DFT results

According to DFT-r2SCAN, Ga5CoNd (space group P4/mmm, tetragonal) has a ρph(300 K) along the best-conducting direction (r2SCAN, SOC-corrected where applicable) of 13.69 μΩ-cm.
According to DFT-r2SCAN, InAgTi4 (space group Cmmm, orthorhombic) has a ρph(300 K) along the best-conducting direction (r2SCAN, SOC-corrected where applicable) of 34.46 μΩ-cm.
At the DFT-r2SCAN level, Ni2NbB2 (space group C2/m, monoclinic) (spin-orbit: if heavy) shows a ρph(300 K) along the best-conducting direction (r2SCAN, SOC-corrected where applicable) of 23.23 μΩ-cm, a resistivity anisotropy ρ_max/ρ_min (r2SCAN, with any spin-orbit correction) of 2.08, a phonon-limited resistivity at 77 K from the Ziman formula (r2SCAN, including any spin-orbit correction) of 3.22 μΩ-cm, a temperature coefficient of the phonon-limited resistivity at room temperature of 0.421 % per K, an electron transport relaxation time τtr at room temperature (Drude model, r2SCAN, incl. any SOC correction) of 15.7 fs and a plasma energy ħω_p calculated with r2SCAN, including any SOC shift of 3.17 eV.
At the DFT-r2SCAN level, Ni2CaGeAs (space group I4mm, tetragonal) shows a ρph(300 K) along the best-conducting direction (r2SCAN, SOC-corrected where applicable) of 22.81 μΩ-cm.
At the DFT-r2SCAN level, RhAs (space group Pnma, orthorhombic) shows a ρph(300 K) along the best-conducting direction (r2SCAN, SOC-corrected where applicable) of 41.27 μΩ-cm.
According to DFT-r2SCAN, Co2Al2Si (space group P-3m1) has a ρph(300 K) along the best-conducting direction (r2SCAN, SOC-corrected where applicable) of 10.44 μΩ-cm.
According to DFT-r2SCAN, Heusler GaCu2Sc (space group Fm-3m, cubic) has a ρph(300 K) along the best-conducting direction (r2SCAN, SOC-corrected where applicable) of 17.49 μΩ-cm.
According to DFT-r2SCAN, TcScGe (space group P-62m, hexagonal) (spin-orbit: if heavy) has a ρph(300 K) along the best-conducting direction (r2SCAN, SOC-corrected where applicable) of 134.25 μΩ-cm, a resistivity anisotropy ρ_max/ρ_min (r2SCAN, with any spin-orbit correction) of 1.35, a phonon-limited resistivity at 77 K from the Ziman formula (r2SCAN, including any spin-orbit correction) of 20.64 μΩ-cm, a temperature coefficient of the phonon-limited resistivity at room temperature (r2SCAN, with any spin-orbit correction) of 0.369 % per K, an electron transport relaxation time τtr at room temperature (Drude model, r2SCAN, incl. any SOC correction) of 8.0 fs and a ħω_p (r²SCAN) of 2.04 eV.
At the DFT-r2SCAN level, RuMg2Si2 (space group C2/m, monoclinic) shows a ρph(300 K) along the best-conducting direction (r2SCAN, SOC-corrected where applicable) of 23.45 μΩ-cm.
According to DFT-r2SCAN, AlCdLa (space group C2/m, monoclinic) has a ρph(300 K) along the best-conducting direction (r2SCAN, SOC-corrected where applicable) of 44.37 μΩ-cm.
At the DFT-r2SCAN level, In6Se3S2 (space group R-3m, rhombohedral) shows a ρph(300 K) along the best-conducting direction (r2SCAN, SOC-corrected where applicable) of 87.80 μΩ-cm.
According to DFT-r2SCAN, TiAs (space group P63/mmc) has a ρph(300 K) along the best-conducting direction (r2SCAN, SOC-corrected where applicable) of 33.18 μΩ-cm.
At the DFT-r2SCAN level, Al2Ti3O (space group P4132, cubic) shows a ρph(300 K) along the best-conducting direction (r2SCAN, SOC-corrected where applicable) of 105.61 μΩ-cm.
According to DFT-r2SCAN, Zn2Zr4O (space group P4/mmm, tetragonal) (spin-orbit: if heavy) has a ρph(300 K) along the best-conducting direction (r2SCAN, SOC-corrected where applicable) of 40.80 μΩ-cm, a resistivity anisotropy ρ_max/ρ_min (r2SCAN, with any spin-orbit correction) of 2.60, a phonon-limited resistivity at 77 K from the Ziman formula (r2SCAN, including any spin-orbit correction) of 9.06 μΩ-cm, a temperature coefficient of the phonon-limited resistivity at room temperature (r2SCAN, with any spin-orbit correction) of 0.360 % per K, an electron transport relaxation time τtr at room temperature (Drude model, r2SCAN, incl. any SOC correction) of 8.7 fs and a plasma energy ħω_p calculated with r2SCAN, including any SOC shift of 3.31 eV.
According to DFT-r2SCAN, MoTiAs2 (space group P21/m, monoclinic) (spin-orbit: if heavy) has a ρph(300 K) along the best-conducting direction (r2SCAN, SOC-corrected where applicable) of 57.48 μΩ-cm, a resistivity anisotropy ρ_max/ρ_min (r2SCAN, with any spin-orbit correction) of 2.35, a phonon-limited resistivity at 77 K from the Ziman formula (r2SCAN, including any spin-orbit correction) of 12.46 μΩ-cm, a temperature coefficient of the phonon-limited resistivity at room temperature (r2SCAN, with any spin-orbit correction) of 0.370 % per K, an electron transport relaxation time τtr at room temperature (Drude model, r2SCAN, incl. any SOC correction) of 15.2 fs and a ħω_p (r²SCAN) of 1.94 eV.
At the DFT-r2SCAN level, ZnCaSi (space group P63/mmc, hexagonal) shows a ρph(300 K) along the best-conducting direction (r2SCAN, SOC-corrected where applicable) of 68.09 μΩ-cm.
According to DFT-r2SCAN, Rh2SrGe2 (space group I4/mmm, tetragonal) has a ρph(300 K) along the best-conducting direction (r2SCAN, SOC-corrected where applicable) of 10.52 μΩ-cm.
At the DFT-r2SCAN level, Zn12Sc (space group I4/mmm, tetragonal) shows a ρph(300 K) along the best-conducting direction (r2SCAN, SOC-corrected where applicable) of 7.48 μΩ-cm.
According to DFT-r2SCAN, YSr2O3 (space group Immm, orthorhombic) has a ρph(300 K) along the best-conducting direction (r2SCAN, SOC-corrected where applicable) of 25.76 μΩ-cm.
According to DFT-r2SCAN, InPd2La2 (space group P4/mbm, tetragonal) has a ρph(300 K) along the best-conducting direction (r2SCAN, SOC-corrected where applicable) of 52.94 μΩ-cm.
At the DFT-r2SCAN level, Nb3Al2C (space group P4132) shows a ρph(300 K) along the best-conducting direction (r2SCAN, SOC-corrected where applicable) of 71.83 μΩ-cm.
According to DFT-r2SCAN, InNiY (space group P-62m, hexagonal) has a ρph(300 K) along the best-conducting direction (r2SCAN, SOC-corrected where applicable) of 27.75 μΩ-cm.
According to DFT-r2SCAN, Ga3PdSr2 (space group P-6m2, hexagonal) has a ρph(300 K) along the best-conducting direction (r2SCAN, SOC-corrected where applicable) of 23.58 μΩ-cm.
According to DFT-r2SCAN, AlNb4C2 (space group Cmcm, orthorhombic) has a ρph(300 K) along the best-conducting direction (r2SCAN, SOC-corrected where applicable) of 25.22 μΩ-cm.